{"formula": "Cd₆Zn₆S₉Te₂Se", "sg": "P31m, #157", "xc": "Stillinger-Weber (force field)", "transverse elastic wave velocity in the polycrystal [km s⁻¹]": 2.749, "θ_D^el [K]": 317.0}
{"formula": "TiPd₄Ni₃Ge₄", "sg": "P4̄2m, #111", "xc": "DFT (PBEsol)", "transverse elastic wave velocity in the polycrystal [km s⁻¹]": 1.203, "θ_D^el [K]": 169.6}
{"formula": "Mg2Ge2PSbAs2", "sg": "C2", "xc": "r2SCAN meta-GGA", "transverse elastic wave velocity in the polycrystal [km s⁻¹]": 2.627, "θ_D^el [K]": 296.8}
{"formula": "Sr₄Cd₂Bi₃Sb", "sg": "Cm, #8", "xc": "MACE-MPA-0 (machine-learned potential)", "transverse elastic wave velocity in the polycrystal [km s⁻¹]": 1.507, "θ_D^el [K]": 152.7}
{"formula": "In₂AlGaSe₆", "sg": "P1, #1", "xc": "PET-OMat-S (machine-learned potential)", "transverse elastic wave velocity in the polycrystal [km s⁻¹]": 1.744, "θ_D^el [K]": 188.3}
{"formula": "Cs₂Rb₃CuSb₂", "sg": "R3m, #160", "xc": "SevenNet-0 (machine-learned potential)", "transverse elastic wave velocity in the polycrystal [km s⁻¹]": 1.336, "θ_D^el [K]": 127.6}
{"formula": "La₂Y₄LiAg₅", "sg": "I4/mmm, #139", "xc": "PET-OMat-S (machine-learned potential)", "transverse elastic wave velocity in the polycrystal [km s⁻¹]": 1.730, "θ_D^el [K]": 196.1}
{"formula": "MnFePt2Ni8", "sg": "C2/m", "xc": "PET-OMat-S (machine-learned potential)", "transverse elastic wave velocity in the polycrystal [km s⁻¹]": 2.843, "θ_D^el [K]": 410.4}